Computed values

## Ag1 Nb1 Ni1 Ta1 [P4mm]
PBEsol results
lowest optical phonon at the zone centre (negative if imaginary): 103.2 cm⁻¹

## Cl6 Ge1 K1 Li1 [F-43m]
PET-OMat-S (machine-learned potential) results
lowest optical phonon at the zone centre (negative if imaginary): -184.4 cm⁻¹

## Au4 Hf1 Mg2 Zr1 [P4/mmm]
PBEsol results
lowest optical phonon at the zone centre (negative if imaginary): 33.26 cm⁻¹
resistivity from phonons at 300 K (in the basal plane): 24.89 μΩ cm
resistivity from phonons at 300 K (along c): 24.81 μΩ cm
electron-phonon coupling constant λ: 0.601
electrons' mean free path at 300 K: 5.128 nm

## beta-cristobalite SiO₂ [I-42d], +4.5% biaxial strain parallel to (110)
PBEsol results
lowest optical phonon at the zone centre (negative if imaginary): 89.57 cm⁻¹